Calculated properties

We ran PET-MAD-S 1.6 (machine-learned potential) on Ge4TeSe3 in R3m (+1.2% uniaxial strain along [0001]) (remark: doubtful: it relaxed to a cell whose proportions differ from the given one's by over 8%) and found that its V/N is 26 Å3/atom.
When Sn2Si2CGe3 in Amm2 is calculated with DFT-PBEsol, the V/N is 21 Å3/atom.
When MnFe6Pt2Co in P4mm is calculated with DFT-PBEsol, the V/N is 12 Å3/atom.
We ran DFT-PBEsol on NaPSeTe in P3m1 (external pressure of 4.5 GPa) and found that its V/N is 27 Å3/atom.